{"compound": "Ga2 In1 P2 Sb1", "space_group": "Cm", "method": "SG4", "density of states within about 0.4 eV of the Fermi energy [states/eV per atom]": 0.080}
{"compound": "VFe", "space_group": "Pm-3m", "method": "DFT-LDA", "density of states within about 0.4 eV of the Fermi energy [states/eV per atom]": 1.494, "spin polarization P close to the Fermi level [%]": 34.95, "highest spin magnetic moment among all atomic sites [μB]": 0.676, "experiment": "ordered moment 1.14 μB (CsCl type, ordered, for Fe, approximate, derived from sublattice moments of 80% ordered sample)"}
{"compound": "Ta3NbPt", "space_group": "Cm", "method": "GGA-PBEsol", "density of states within about 0.4 eV of the Fermi energy [states/eV per atom]": 0.777, "VRH shear modulus G [GPa]": 81.03, "modulus of elasticity (Hill average) [GPa]": 217.0, "highest zone-center phonon frequency of the computed cell [cm-1]": 225.6, "Ta4Pt–Nb4Pt mixing energy (I4/m endmembers as reference) [meV per atom]": -1.360, "Poisson's ratio from the Hill-averaged bulk and shear moduli": 0.339}
{"compound": "In3Au3AlAs7", "space_group": "R3m", "method": "GGA-PBEsol", "density of states within about 0.4 eV of the Fermi energy [states/eV per atom]": 0.455}
{"compound": "SnGe2Si", "space_group": "Pmm2", "method": "rSCAN", "density of states within about 0.4 eV of the Fermi energy [states/eV per atom]": 0.035}
{"compound": "CoNi2Si3P6", "space_group": "C2", "method": "HSE", "density of states within about 0.4 eV of the Fermi energy [states/eV per atom]": 0.316, "highest zone-center phonon frequency of the computed cell [cm-1]": 551.7, "NiSiP2–CoSiP2 mixing energy (P-4m2 endmembers as reference) [meV per atom]": 6.050}
{"compound": "Ge3 Sn2", "space_group": "Imm2", "method": "optB88-vdW", "density of states within about 0.4 eV of the Fermi energy [states/eV per atom]": 0.131}
{"compound": "Ca2VNi2", "space_group": "C2/m", "method": "r²SCAN", "density of states within about 0.4 eV of the Fermi energy [states/eV per atom]": 0.677, "VRH shear modulus G [GPa]": 24.26, "modulus of elasticity (Hill average) [GPa]": 64.57, "highest zone-center phonon frequency of the computed cell [cm-1]": 239.2, "highest spin magnetic moment among all atomic sites [μB]": 2.082, "Poisson's ratio from the Hill-averaged bulk and shear moduli": 0.331}
{"compound": "Co6 Cr1 Mo2 Zn3", "space_group": "Cmmm", "system": "on the lattice of CrMo2Ir6Zn3", "method": "r²SCAN", "density of states within about 0.4 eV of the Fermi energy [states/eV per atom]": 1.017}
{"compound": "α-scandium", "method": "r²SCAN", "density of states within about 0.4 eV of the Fermi energy [states/eV per atom]": 1.686, "isotropically averaged Drude plasma energy [eV]": 3.784, "Drude plasma frequency for light polarized in the basal plane [eV]": 3.069, "free-carrier plasma energy in the c direction [eV]": 4.910, "orientation-averaged ρλ product [10⁻¹⁶ Ω m²]": 9.094, "ρλ figure of merit for basal-plane transport [10⁻¹⁶ Ω m²]": 15.04}
{"compound": "Hf2 N3 Ta1", "space_group": "C2/m", "method": "LDA (VWN)", "density of states within about 0.4 eV of the Fermi energy [states/eV per atom]": 0.326}
{"compound": "C3 Ge2 Si3 Sn4", "space_group": "Cm", "method": "HSE", "density of states within about 0.4 eV of the Fermi energy [states/eV per atom]": 0.086, "Ge2SiC–Sn2SiC mixing energy (P3m1 endmembers as reference) [meV per atom]": 10.54}